DFT results

an O vacancy with added H near the interface of amorphous HfO2 on amorphous InGa3Zn2O8 (0.2 Å into the amorphous HfO2 from interface 1) was studied in r2SCAN (remark: one site in one model; includes a wider rearrangement of the stack; a lower structure may be missing; the passivant doesn't stay bonded at the defect; its depth differs with its charge; not checked against measurements), where its binding energy (positive if bound) relative to interstitial H 3.8 Å into the amorphous HfO2 (Fermi level at the VBM of amorphous InGa3Zn2O8) equals 0.05 eV, its binding energy (positive if bound) relative to interstitial H 3.8 Å into the amorphous HfO2 (Fermi level at mid-gap of amorphous InGa3Zn2O8) equals 0.05 eV and its binding energy (positive if bound) relative to interstitial H 3.8 Å into the amorphous HfO2 (Fermi level at the CBM of amorphous InGa3Zn2O8) equals 0.05 eV.